First-principles data

Sn2GeSe3 (Immm)
functional: r2SCAN+rVV10
Sn 5s electron count per atom (filled states): 1.9
occupied Sn 5s band centre relative to EF: -6.40 eV
Sn 5p electron count per atom (filled states): 1.8
Ge 4s electron count per atom (filled states): 1.9
occupied Ge 4s band centre relative to EF: -7.73 eV
Ge 4p electron count per atom (filled states): 1.9

Ta2Rh3Ir3 (Pmmm)
functional: r²SCAN
Ta 5d electron count per atom (filled states): 3.8
occupied Ta 5d band centre relative to EF: -3.64 eV
Rh 4d electron count per atom (filled states): 8.2
occupied Rh 4d band centre relative to EF: -3.22 eV
Ir 5d electron count per atom (filled states): 7.9
occupied Ir 5d band centre relative to EF: -3.50 eV

Ba2Cu3O4F2 (I4/mmm)
functional: r2SCAN+U
F 2p electron count per atom (filled states): 5.7
VBM-referenced center of mass of the occupied F 2p partial DOS: -4.47 eV

Sr4AgAu3 (Pmm2)
functional: r²SCAN
Ag 4d electron count per atom (filled states): 9.9
occupied Ag 4d band centre relative to EF: -5.14 eV
Au 5d electron count per atom (filled states): 9.9
occupied Au 5d band centre relative to EF: -4.69 eV